PtPdSi2 (platinum palladium silicide) [Pmc2_1, no. 26], (010) face, 12.2 Å film | PET-OMAD-S (machine-learned potential) | surface energy σ: 2.12 J/m^2
Au [Fm-3m], (311) surface, 8.6 Å film | EAM (force field) | surface energy σ: 1.51 J/m^2 [experiment: Au (Fm-3m): mean surface energy 1.4 J/m² (solid-vapor)]
hexagonal Gd2O3 (0001) [P-3m1, no. 164], 11.7 Å film | DFT-PBEsol | surface energy σ: 0.87 J/m^2
La-In compound LaIn3 [Pm-3m, no. 221], (111) face, 10.8 Å film | DFT-PBE (remark: doubtful: it includes the strain energy of another functional's geometry) | surface energy σ: 0.69 J/m^2
W2MoSi6 (tungsten molybdenum silicide) [Fmmm, no. 69], (100) face, 6.8 Å film | DFT-r2SCAN (remark: doubtful: it includes the strain energy of another functional's geometry) | surface energy σ: 2.38 J/m^2
ScCoTeSe (11-20) [P3m1, no. 156], 5.5 Å film | DFT (LDA) | surface energy σ: 1.06 J/m^2
Ca2N (calcium nitride) [R-3m, no. 166], (11-20) face, 8.9 Å film | DFT-PBEsol | surface energy σ: 0.90 J/m^2
Mg-Zr-Ru-In compound MgZrRuIn [P4mm, no. 99], (110) face, 4.6 Å film | PET-OMat-S (machine-learned potential) | surface energy σ: 1.19 J/m^2
rock-salt LiH (110), 12.6 Å film | PBE+D4 | surface energy σ: 0.92 J/m^2
wolframite-type ScNbO4 (001) [P2/c, no. 13], 10.1 Å film | SevenNet-0+D3(BJ) (machine-learned potential) | surface energy σ: 1.42 J/m^2
zinc-blende InSb [F-43m], (110) surface, 11.4 Å film | SevenNet-0 (machine-learned potential) | surface energy σ: 0.32 J/m^2
Ag-Al compound AgAl5 [P2/m, no. 10], (001) face, 6.9 Å film | DFT-r2SCAN | surface energy σ: 0.89 J/m^2
Cs3K2Cl5 [P4/mmm], (110) surface, 5.7 Å film | BLYP (remark: doubtful: it includes the strain energy of another functional's geometry) | surface energy σ: 0.12 J/m^2
FeCo5 [P2/m], (001) surface, 18.1 Å film | DFT-PBEsol | surface energy σ: 2.51 J/m^2
Ti4CN (100) [C2/m, no. 12], 13.4 Å film | MACE-MPA-0 (machine-learned potential) | surface energy σ: 2.01 J/m^2
Zn5S3SeTe (100) [Imm2, no. 44], 5.9 Å film | DFT (LDA) (remark: doubtful: it includes the strain energy of another functional's geometry) | surface energy σ: 0.57 J/m^2
Pt-Ni-Cu-Al compound PtNiCuAl2 [P3m1, no. 156], (11-20) face, 6.1 Å film | SevenNet-0 (machine-learned potential) | surface energy σ: 1.31 J/m^2
Cu (311), 8.5 Å film | PET-MAD-S 1.6 (machine-learned potential) | surface energy σ: 1.86 J/m^2 [experiment: Cu (fcc, Fm-3m): mean surface energy 1.7 J/m²]
CdZnS2 (cadmium zinc sulfide) [P3m1, no. 156], (11-20) face, 9.8 Å film | PET-OMat-S (machine-learned potential) | surface energy σ: 0.29 J/m^2
WMo2Si6 (tungsten molybdenum silicide) [C222, no. 21], (001) face, 19.7 Å film | PET-OMAD-S (machine-learned potential) | surface energy σ: 1.82 J/m^2
SrZn2N2 (strontium zinc nitride) [P-3m1, no. 164], (11-20) face, 7.1 Å film | PET-MAD-S 1.6 (machine-learned potential) | surface energy σ: 1.19 J/m^2
Ca-Ag compound CaAg [Cmcm, no. 63], (001) face, 7.0 Å film | DFT-PBE | surface energy σ: 0.64 J/m^2
Ru-Al compound RuAl2 [I4/mmm, no. 139], (100) face, 15.6 Å film | r2SCAN+rVV10 (remark: doubtful: it includes the strain energy of another functional's geometry) | surface energy σ: 2.95 J/m^2
zinc-blende CdSe [F-43m], (110) surface, 12.9 Å film | bond-order (force field) | surface energy σ: 0.75 J/m^2